Simulation summary

ZrMnPt2 (space group No. 139), (100)-oriented surface, 8.0-Å-thick slab | HSE06 (remark: doubtful: it includes the strain energy of another functional's geometry) | surface formation energy: 1.71 J/m²
Hf4CN (space group No. 109), (110)-oriented surface, 5.3-Å-thick slab | PBEsol | surface formation energy: 2.66 J/m²
ZrInSb2 (space group No. 38), (010)-oriented surface, 7.9-Å-thick slab | r²SCAN | surface formation energy: 0.82 J/m²
YCu2Ga2 (space group No. 129), (100)-oriented surface, 4.0-Å-thick slab | r²SCAN | surface formation energy: 1.38 J/m²
LuBiO4 (space group No. 15), (010)-oriented surface, 10.9-Å-thick slab | HSE06 | surface formation energy: 1.20 J/m²
B3N2P (space group No. 119), (100)-oriented surface, 6.9-Å-thick slab | HSE06 (remark: doubtful: it includes the strain energy of another functional's geometry) | surface formation energy: 1.31 J/m²
Ta3Se4 (space group P63/m), (0001) surface, 8.5 Å film | PET-OMat-S (machine-learned potential) | surface formation energy: 0.88 J/m²
Ba2Se3 (space group I41md), (110) surface, 8.6 Å film | PET-MAD-S 1.6+D3(BJ) (machine-learned potential) | surface formation energy: 0.54 J/m²
AuAg2SiSe4 (space group No. 121), (100)-oriented surface, 8.7-Å-thick slab | r²SCAN | surface formation energy: 0.27 J/m²
UBi2 (space group P4/nmm), (100) surface, 4.4 Å film | LDA (remark: not the ground state; doubtful: it includes the strain energy of another functional's geometry) | surface formation energy: 1.00 J/m²
ordered In0.5Ga0.5P (space group No. 166), (11-20)-oriented surface, 9.9-Å-thick slab | r²SCAN | surface formation energy: 0.75 J/m²
BaCuGa3 (space group No. 107), (100)-oriented surface, 8.8-Å-thick slab | PET-OMat-S (machine-learned potential) | surface formation energy: 0.64 J/m²
TiCuAl2 (space group No. 166), (11-20)-oriented surface, 7.1-Å-thick slab | r²SCAN | surface formation energy: 1.34 J/m²
PdNi3B2 (space group No. 42), (110)-oriented surface, 5.6-Å-thick slab | PBEsol (remark: doubtful: the cells may differ in a second way, such as a distortion that only some of them made, so their differences needn't come from the stated change) | surface formation energy: 2.30 J/m²
LaNi4Ge2 (space group No. 140), (101)-oriented surface, 10.5-Å-thick slab | HSE06 (remark: doubtful: it includes the strain energy of another functional's geometry) | surface formation energy: 1.47 J/m²
NbCr (space group No. 221), (110)-oriented surface, 10.8-Å-thick slab | WC (remark: doubtful: it includes the strain energy of another functional's geometry) | surface formation energy: 2.81 J/m²